Crystal & Space group & System & Method & Remark & Result \\
\hline
monoclinic P21/c ZrO$_2$ doped with 18.8% Si on the cation sites & - & stress-free, one quasi-random Zr26Si6O64 cell & PBEsol & not checked against measurements; the monoclinic phase is strongly distorted; a more distorted form of the stress-free monoclinic phase is lower & one third of the trace of the optical dielectric tensor 5.04 \\
cleavage of the Si–N bond in the silicon nitride model cluster SiF$_3$-NHSiH$_3$ by aqueous OH⁻ in the presence of N(CH$_3$)$_4$⁺ & - & 3 further explicit waters, etchant at 1 mol/L, its parts already together, associative path & ωB97M-V/SMD//B3LYP-D4 & this method missed its lab check; ωB97M-V's Si-N barriers are far below those from measured etch rates & Gibbs free energy barrier at 25 °C (largest rise from the reactants or any preceding minimum) 63.3 kJ mol⁻¹; base-10 logarithm of the per-bond Eyring rate in s⁻¹ at 25 °C and a pre-associated etchant concentration of 1 mol L⁻¹ 1.7 \\
amorphous Al2O3 with 7.2 OH per nm² & - & MoO2Cl2 adsorbed on a full inhibitor layer of phenol (bound by phenol + OH* → C6H5O* + H2O; 3.6 per nm²), 1.11 nm² cell & transition-state theory on optB88-vdW//r2SCAN+rVV10 & not checked against measurements; one patch of a glass that a learned potential made; the slab has a lower form; with estimated vibrations & E$_a$(molecular desorption, 400 °C) in the Arrhenius rate law 0.54 eV; decadic logarithm of the molecular desorption rate constant in s⁻¹ at 250 °C 11.2; decadic logarithm of the molecular desorption rate constant in s⁻¹ at 400 °C 12.4; decadic logarithm of the molecular desorption rate constant in s⁻¹ at 550 °C 13.1 \\
H-terminated Si(100)-(2×1) (one H per dimer atom) & - & band of the bend of SiH bonded to three Si (2 modes per cell) at the reacting site before the step Si-H* + Hf(NEtMe)4 → Si-NEtMe* + HfH(NEtMe)3, 1.2 nm² cell & PBEsol & - & harmonic band position averaged over modes with intensities as weights 582 cm⁻¹ \\
the reaction SiHCH3* → SiCH3* + H* on Si-terminated NiSi2(111) & - & - & rev-vdW-DF2 & not checked against measurements & Δ$_r$E for separately adsorbed species -0.04 eV \\
Si$_3$N$_4$/Si(111) stack & - & Si atom (bonded to 4 N at 1.67 to 1.86 Å; 1.7 Å from the defect's centre; 1.5 Å into the amorphous Si3N4 from the interface) at an N dangling bond (backed by two Si) (charge 0; spin moment 1 μB; 0.8 Å into the amorphous Si3N4 from the interface) in a stack & r2SCAN ΔSCF on HSE06 geometries & atoms' shifts narrowly missed their lab check; one small model of the interface; the mean of any spin-split line; not converged with the cell's size; includes a move of the unpaired electrons, which photoemission may not show; the frozen core made Si's shifts 12% too large in test molecules; includes this model's interface dipole & ΔBE(Si 2p) vs. the interior mean of defect-free Si 2.06 eV \\
reaction [Cu(H$_2$O)$_4$]⁺ + CHO$_2$⁻ ⇌ [Cu(CHO$_2$)(H$_2$O)$_3$] + H$_2$O in water & - & ligand, in any protonation state: formate & PBE0-D3(BJ)/SMD//B3LYP-D4 with 12 explicit outer waters & the same calculation in ωB97M-V/SMD missed its lab check; the method's mean absolute error on like measurements is 2.2 log units & base-10 logarithm of the binding constant K at 25 °C 1.4 \\
Pt$_2$ZrIn & Fm$\bar{3}$m & r2SCAN structure & r2SCAN + Boltzmann transport with a constant mean free path & not checked against measurements; the lattice has imaginary phonons at 295 K in one or more functionals & transverse ordinary magnetoresistance Δρ/ρ$_0$ (three-axis mean, B × mean free path = 100 T·nm) 1.5 %; transverse ordinary magnetoresistance Δρ/ρ$_0$ (three-axis mean, B × mean free path = 1000 T·nm) 47 %; longitudinal orbital magnetoresistance Δρ/ρ at Bℓ = 100 T nm, averaged over three axes 0.96 %; longitudinal orbital magnetoresistance Δρ/ρ at Bℓ = 1000 T nm, averaged over three axes 19 % \\
gas-phase dissociative electron attachment e⁻ + SiMe3Et → SiMe3 + C2H5⁻ & - & - & ωB97M-V//ωB97X-D3(BJ) & not checked against measurements & minimum energy thermochemically required for the reaction at 0 K 4.08 eV \\
Rh(CH$_2$CHCH)(CO)$_2$/Rh(211) & - & - & rev-vdW-DF2 & this method missed its lab check & ΔE$_{form}$ (ref. Rh(s), CH$_4$(g), H$_2$O(g), H$_2$(g)) 3.82 eV \\
Ge (Fd-3m) doped with 1.85 at.% substitutional Sb (8.1×10²⁰ cm⁻³) & - & periodic array of neutral dopants, at the undoped r2SCAN lattice, no spin-orbit coupling, conduction band edge taken at L & TASK on r2SCAN geometries & not checked against measurements & energy separation of the Γ valley from the lowest conduction band minimum in the undoped crystal -0.077 eV; Γ-valley energy relative to the conduction band edge (doped minus undoped) 0.029 eV; energy above the CBM of the electron valley 0.81 of the way from the zone center to X, without doping 0.439 eV; doping-induced shift of the conduction band valley at 0.81 of the way from Γ to X relative to the band edge -0.027 eV \\
polar orthorhombic (Pca21) HfO2 with Te on 12.5% of the cation sites & - & stress-free, one quasi-random Hf28Te4O64 cell, single domain, axis 1 the long one and 3 along the polarization as counted from fluorite & r2SCAN & not checked against measurements & elastic constant C$_{11}$ 349 GPa; elastic constant C$_{22}$ 357 GPa; elastic constant C$_{33}$ 365 GPa; elastic constant C$_{23}$ 122 GPa; elastic constant C$_{13}$ 109 GPa; elastic constant C$_{12}$ 147 GPa \\